{"formula": "a-Ge2Se3", "xc": "r2SCAN+D3", "remark": "a learned potential made the glass", "ΔE_form [eV per atom]": -0.179}
{"formula": "a-SiLaON (23.6 at.% Si, 12.7 at.% La, 58.6 at.% O and 5.1 at.% N)", "xc": "DFT (r2SCAN)", "remark": "a learned potential made the glass", "ΔE_form [eV per atom]": -3.053}
{"formula": "amorphous Si18As12Te70", "xc": "r2SCAN+D3", "remark": "a learned potential made the glass", "ΔE_form [eV per atom]": 0.054}
{"formula": "a-SiAlTiON (30 at.% Si, 4.6 at.% Al, 3.4 at.% Ti, 39.1 at.% O and 23 at.% N)", "xc": "DFT (r2SCAN)", "remark": "a learned potential made the glass", "ΔE_form [eV per atom]": -2.158}
{"formula": "amorphous Ge13Si5Te72.2Se9.8", "xc": "r2SCAN+D3", "remark": "a learned potential made the glass", "ΔE_form [eV per atom]": 0.030}
{"formula": "a-SiYTiON (20.2 at.% Si, 13.8 at.% Y, 3.4 at.% Ti, 51.9 at.% O and 10.6 at.% N)", "xc": "DFT (r2SCAN)", "remark": "a learned potential made the glass", "ΔE_form [eV per atom]": -2.924}
{"formula": "a-Te-Sb-Si-S (22 at.% Sb, 11 at.% Si and 8.7 at.% S, balance Te)", "xc": "r2SCAN+D3", "remark": "a learned potential made the glass", "ΔE_form [eV per atom]": -0.066}
{"formula": "amorphous aluminum silicon scandium oxide (Si/(Al+Si+Sc) = 0.34, Sc/(Al+Si+Sc) = 0.09)", "xc": "DFT (r2SCAN)", "remark": "a learned potential made the glass", "ΔE_form [eV per atom]": -3.093}
{"formula": "amorphous Si69Sr31 oxynitride with 28% N", "xc": "DFT (r2SCAN)", "remark": "a learned potential made the glass", "ΔE_form [eV per atom]": -2.480}
{"formula": "a-Si–La–Y–O (26.4 at.% Si, 6.2 at.% La, 2.1 at.% Y and 65.3 at.% O)", "xc": "DFT (r2SCAN)", "remark": "a learned potential made the glass", "ΔE_form [eV per atom]": -3.114}
{"formula": "amorphous silicon yttrium tantalum oxide (Y/(Si+Y+Ta) = 0.27, Ta/(Si+Y+Ta) = 0.11)", "xc": "DFT (r2SCAN)", "remark": "a learned potential made the glass", "ΔE_form [eV per atom]": -3.135}
{"formula": "a-Se-Ge-Sb-Si (30 at.% Ge, 19 at.% Sb and 9 at.% Si, balance Se)", "xc": "r2SCAN+D3", "remark": "a learned potential made the glass", "ΔE_form [eV per atom]": -0.105}
{"formula": "amorphous Al59Ta27Si14 oxide", "xc": "DFT (r2SCAN)", "remark": "a learned potential made the glass", "ΔE_form [eV per atom]": -3.033}
{"formula": "amorphous Ge39S36.6Se24.4", "xc": "r2SCAN+D3", "remark": "a learned potential made the glass", "ΔE_form [eV per atom]": -0.234}
{"formula": "amorphous La48Si40Y12 oxynitride with 28% N", "xc": "DFT (r2SCAN)", "remark": "a learned potential made the glass", "ΔE_form [eV per atom]": -2.854}
{"formula": "amorphous silicon lanthanum aluminum oxide (La/(Si+La+Al) = 0.29, Al/(Si+La+Al) = 0.06)", "xc": "DFT (r2SCAN)", "remark": "a learned potential made the glass", "ΔE_form [eV per atom]": -3.174}
{"formula": "a-Se-Si-Sb (16 at.% Si and 8 at.% Sb, balance Se)", "xc": "r2SCAN+D3", "remark": "a learned potential made the glass", "ΔE_form [eV per atom]": -0.199}
{"formula": "amorphous silicon magnesium oxide (Mg/(Si+Mg) = 0.36)", "xc": "DFT (r2SCAN)", "remark": "a learned potential made the glass", "ΔE_form [eV per atom]": -2.906}
{"formula": "a-Se-Ge-Ga-S (37 at.% Ge, 13 at.% Ga and 8.5 at.% S, balance Se)", "xc": "r2SCAN+D3", "remark": "a learned potential made the glass", "ΔE_form [eV per atom]": -0.252}
{"formula": "amorphous silicon strontium oxide (Si0.86Sr0.14O1.86)", "xc": "DFT (r2SCAN)", "remark": "a learned potential made the glass", "ΔE_form [eV per atom]": -2.957}
{"formula": "amorphous As40Sb12S48", "xc": "r2SCAN+D3", "remark": "a learned potential made the glass", "ΔE_form [eV per atom]": -0.064}
{"formula": "amorphous silicon aluminum oxide (Al/(Si+Al) = 0.41)", "xc": "DFT (r2SCAN)", "remark": "a learned potential made the glass", "ΔE_form [eV per atom]": -2.962}
{"formula": "a-SiLaON (27.2 at.% Si, 9.5 at.% La, 52.5 at.% O and 10.8 at.% N)", "xc": "DFT (r2SCAN)", "remark": "a learned potential made the glass", "ΔE_form [eV per atom]": -2.777}
{"formula": "amorphous Si52Al37Sc11 oxide", "xc": "DFT (r2SCAN)", "remark": "a learned potential made the glass", "ΔE_form [eV per atom]": -3.040}
{"formula": "amorphous aluminum silicon oxide (Si/(Al+Si) = 0.34)", "xc": "DFT (r2SCAN)", "remark": "a learned potential made the glass", "ΔE_form [eV per atom]": -3.041}
{"formula": "a-AlSiON (26.7 at.% Al, 14.4 at.% Si, 38.9 at.% O and 20 at.% N)", "xc": "DFT (r2SCAN)", "remark": "a learned potential made the glass", "ΔE_form [eV per atom]": -2.351}
{"formula": "a-SiTaON (24.7 at.% Si, 8.7 at.% Ta, 57.2 at.% O and 9.3 at.% N)", "xc": "DFT (r2SCAN)", "remark": "a learned potential made the glass", "ΔE_form [eV per atom]": -2.594}
{"formula": "a-Te-Se-Sb-Si (23.1 at.% Se, 22 at.% Sb and 8 at.% Si, balance Te)", "xc": "r2SCAN+D3", "remark": "a learned potential made the glass", "ΔE_form [eV per atom]": -0.090}
{"formula": "a-Se-S-Ge-Si (20.9 at.% S, 18 at.% Ge and 10 at.% Si, balance Se)", "xc": "r2SCAN+D3", "remark": "a learned potential made the glass", "ΔE_form [eV per atom]": -0.257}
{"formula": "amorphous silicon lanthanum titanium oxide (La/(Si+La+Ti) = 0.46, Ti/(Si+La+Ti) = 0.05)", "xc": "DFT (r2SCAN)", "remark": "a learned potential made the glass", "ΔE_form [eV per atom]": -3.344}
{"formula": "amorphous silicon aluminum strontium oxide (Al/(Si+Al+Sr) = 0.3, Sr/(Si+Al+Sr) = 0.05)", "xc": "DFT (r2SCAN)", "remark": "a learned potential made the glass", "ΔE_form [eV per atom]": -2.992}
{"formula": "a-SiSrON (28.3 at.% Si, 12.7 at.% Sr, 38.3 at.% O and 20.6 at.% N)", "xc": "DFT (r2SCAN)", "remark": "a learned potential made the glass", "ΔE_form [eV per atom]": -2.351}